Crystal  Symmetry  System  Theory  Result
Ba2SrAs2  P-3m1  -1.5% biaxial strain in the (0001) plane  LDA  minimum optical phonon frequency ω_min at the Γ point (imaginary modes negative) 69.16 cm⁻¹
HfAuIn  Cmcm, No. 63  -  PET-MAD-S 1.6 (machine-learned potential)  minimum optical phonon frequency ω_min at the Γ point (imaginary modes negative) 51.86 cm⁻¹
ordered Mg0.8Zn0.2Se  R3m, No. 160  -  B1WC  calculated bandgap 2.92 eV
SiGe4C  P3m1, No. 156  -  r2SCAN  crystal density 4.885 g/cm^3; mean nearest-neighbour distance 2.208 Å; unit-cell edge length a 3.749 Å; cell length c 9.233 Å; mean distance between the silicon site and the 4 closest atoms 2.350 Å
Ca3PBrI2  Pm, No. 6  -  r2SCAN  crystal density 2.957 g/cm^3; mean nearest-neighbour distance 2.897 Å; unit-cell edge length a 6.003 Å; lattice parameter b 5.050 Å; cell length c 8.983 Å; lattice parameter β (conventional cell) 90.01 °
Hf3ScP4  P3m1, No. 156  -  r2SCAN  electronic DOS in a window of about ±0.2 eV centered on the Fermi energy 0.309 states/eV per atom
ordered WSe1.5Te0.5  P3m1, No. 156  biaxial ε_∥ = +3%, (0001) plane  rVV10  cell volume per atom 23.6 Å3/atom
Ca2Os2Ge2C  C2/m, No. 12  -  LDA  electronic DOS in a window of about ±0.2 eV centered on the Fermi energy 0.350 states/eV per atom